Calculated properties

Task: estimate the RPBE//r²SCAN+rVV10 result for the reaction O-H* + Zr(NMe2)4 → O-Zr(NMe2)3* + HNMe2 (first ligand exchange) on hydroxyl-terminated hexagonal La₂O₃(0001) with a surface OH density of 10.0 nm⁻² (slab model with a 1.20 nm² lateral cell) (remark: not checked against measurements; includes a rearrangement after desorption).
Answer: energy required to desorb the gaseous product -1.42 eV

Q: What does rev-vdW-DF2//r²SCAN+rVV10 give for the reaction O-H* + Ti(OiPr)4 → O-Ti(OiPr)3* + iPrOH (first ligand exchange) on hydroxylated m-HfO₂ ((-111)) with surface densities of 2.3 terminal OH, 2.3 bridging OH and 2.3 H₂O per nm² (slab model with a 1.31 nm² lateral cell) (remark: not checked against measurements; includes a rearrangement after desorption)?
A: The energy required to desorb the gaseous product is -0.07 eV.

Q: What does RPBE//r²SCAN+rVV10 give for the etch step *OH + *OH → *O + H2O(g) (H2O forming from OH and a neighbouring OH; once the site has reacted with 2 HCl) on bare α-Al2O3(1-102) (1.22 nm² cell) (remark: not checked against measurements; a better way to the gas may need less)?
A: The E_des of the gaseous product is 1.55 eV.

Task: estimate the RPBE//r²SCAN+rVV10 result for the etch step *Ga + *OH + HBr(g) → *Ga-Br + H2O(g) (HBr turning OH into H2O) on β-Ga₂O₃(010) covered by 5.8 terminal OH and 5.8 bridging OH groups per nm² (simulation box with 1.37 nm² in-plane area) (remark: not checked against measurements; a better way to the gas may need less).
Answer: E_des of the gaseous product 0.57 eV

Q: What does r²SCAN+rVV10 give for the etch step *In + *PH2 + HBr(g) → *In-Br + PH3(g) (HBr turning PH2 into PH3; once the site has reacted with 2 HBr) on clean InP(110) (periodic surface cell, 1.47 nm² in area) (remark: not checked against measurements; a better way to the gas may need less; the reference surface relaxed to a lower form)?
A: The E_des(product) is 1.21 eV.

Q: What does HSE06-D3(BJ)//r²SCAN+rVV10 with a ωB97M-V cluster correction give for the reaction Si-H* + AlH3(NMe3) → Si-AlH2(NMe3)* + H2 (ligand exchange on a hydrogen-ended surface) on H-terminated Si(100)-(2×1) with one H per dimer atom (simulation box cross-sectional area: 1.18 nm2) (remark: not checked against measurements; includes a rearrangement after desorption)?
A: The ΔE_des (gaseous product) is -0.06 eV.

Task: estimate the rev-vdW-DF2//r²SCAN+rVV10 result for the etch step (*O)3SiF + HF(g) + HF(g) → (*O)2SiF2 + *OH + HF(g) (HF breaking the Si-O back bond, with a second HF as the proton's relay; once the site has reacted with 1 HF) on bare α-quartz SiO2(0001), closed by siloxane bridges (1.44 nm² cell) (remark: not checked against measurements; a better way to the gas may need less).
Answer: E_des of the gaseous product 0.30 eV

Q: What does rev-vdW-DF2//r²SCAN+rVV10 give for the etch step *NH2 + *NH → *N + NH3(g) (NH3 forming from NH2 and a neighbouring NH; once the site has reacted with 3 HBr) on clean AlN(10-10) surface (simulation box with 0.93 nm² in-plane area) (remark: not checked against measurements; a better way to the gas may need less)?
A: The E_des of the gaseous product is 1.40 eV.

Task: estimate the rev-vdW-DF2//r²SCAN+rVV10 result for the reaction O-SiMe2(NMe2)* + H2O → O-SiMe2(OH)* + HNMe2 (co-reactant's ligand exchange; following O-H* + SiMe2(NMe2)2 → O-SiMe2(NMe2)* + HNMe2; the grafted Si is bonded to one O of the surface) on a-InGaZnO₄ at a surface coverage of 6.9 OH/nm² (simulation box cross-sectional area: 1.16 nm2) (remark: not checked against measurements; includes a rearrangement after desorption; one patch of a glass that a learned potential made; the by-product is still bonded).
Answer: ΔE_des (gaseous product) -0.51 eV

Task: estimate the RPBE//r²SCAN+rVV10 result for the etch step *Ti + *OH + HCl(g) → *Ti-Cl + H2O(g) (HCl turning OH into H2O) on hydroxylated anatase TiO2(001), with 4.7 terminal OH per nm² (1.28 nm² cell) (remark: not checked against measurements; a better way to the gas may need less).
Answer: E_des(product) 1.18 eV

Q: What does rev-vdW-DF2//r²SCAN+rVV10 give for the etch step (*N)2Si(OH)2 + H2O(g) + H2O(g) → (*N)Si(OH)3 + *NH + H2O(g) (H2O breaking the Si-N back bond, with a second H2O as the proton's relay; once the site has reacted with 1 H2O; the site also has a dative bond to *NH2) on β-Si₃N₄(0001) with OH and NH coverages of 6.0 and 6.0 nm⁻² (simulation box with 1.50 nm² in-plane area) (remark: not checked against measurements; a better way to the gas may need less; includes the relief of any strain from the step before; the surface is metastable, as it has a lower form)?
A: The E_des of the gaseous product is 0.42 eV.

Q: What does HSE06-D3(BJ)//r²SCAN+rVV10 give for the etch step *Ga + *SbH2 + HCl(g) → *Ga-Cl + SbH3(g) (HCl turning SbH2 into SbH3; once the site has reacted with 2 HCl) on bare GaSb(110) (1.58 nm² cell) (remark: not checked against measurements; a better way to the gas may need less)?
A: The E_des of the gaseous product is 1.14 eV.

Task: estimate the HSE06-D3(BJ)//r²SCAN+rVV10 result for the etch step (*Ge)(*GeH)2Ge• + Cl2(g) → (*Ge)(*GeH)2GeCl + Cl(g) (the dangling bond taking Cl from Cl2) on H-terminated Ge(110) (one H per surface Ge atom) (simulation box with 1.36 nm² in-plane area) (remark: not checked against measurements; other bonds change too).
Answer: E_des of the gaseous product 1.48 eV

Task: estimate the r²SCAN+rVV10 result for the etch step *Ru + *OH + HF(g) → *Ru-F + H2O(g) (HF turning OH into H2O; once the site has reacted with 1 HF) on clean RuO₂(110) (periodic surface cell, 1.18 nm² in area) (remark: not checked against measurements; a better way to the gas may need less; r2SCAN+rVV10's magnetism here may be an artefact).
Answer: E_des(product) 2.41 eV

Q: What does rev-vdW-DF2//r²SCAN+rVV10 give for the etch step *OH + *OH → *O + H2O(g) (H2O forming from OH and a neighbouring OH; once the site has reacted with 2 HBr) on pristine wurtzite ZnO(10-10) (simulation box with 1.34 nm² in-plane area) (remark: not checked against measurements; includes a rearrangement after desorption)?
A: The E_des of the gaseous product is 0.89 eV.

Q: What does r²SCAN+rVV10 give for the etch step *W + *OH + HBr(g) → *W-Br + H2O(g) (HBr turning OH into H2O; once the site has reacted with 1 HBr) on WO₃(001) (monoclinic phase, bare surface) (periodic surface cell, 1.08 nm² in area) (remark: not checked against measurements; a better way to the gas may need less)?
A: The E_des(product) is 1.22 eV.

Task: estimate the RPBE//r²SCAN+rVV10 result for the ligand transfer F* + Si(CH3)4 → CH3* + SiF(CH3)3, which hands CH3 to a top Li atom (originally bonded to 5 F) on LiF(100) (1.18 nm² cell) (remark: not checked against measurements; includes a rearrangement after desorption).
Answer: E_des(product) -1.28 eV